When In2GeS (space group I-42d) is calculated with HSE06+D3, the magnetic moment per atom is 0.00 μB/atom.

We ran DFT (r2SCAN) on the (0001) surface plane of Sr2Rh3Cu (space group R-3m) and found that its electron work function is 2.29 eV.

We ran r2SCAN+rVV10 on the (100) surface plane of ordered In0.5Al0.5N (space group Pna2_1) and found that its surface energy per unit area is 2.05 J m⁻².

When PuIrGe2 (space group Immm) is calculated with DFT (r2SCAN), the mean atomic volume is 19.4 Å³ per atom.

When HfCrAl6 (space group P4/mmm) is calculated with DFT (r2SCAN), the mean E_vac for a set of vacancies is 1.47 eV.

When Hf3InN (space group Cmcm) is calculated with DFT (r2SCAN), the density is 12.47 g cm⁻³, the energy relative to competing phases is -32 meV atom⁻¹, the E_coh is 6.22 eV per atom and the DOS at EF is 0.41 per eV per atom.

When the (11-21) surface plane of Ti2Mn3Ge (space group P6_3/mmc) is calculated with DFT (r2SCAN), the surface energy per unit area is 1.80 J m⁻².

We ran DFT-PBEsol on VCr (space group Pm-3m) and found that its mean atomic volume is 11.9 Å³ per atom.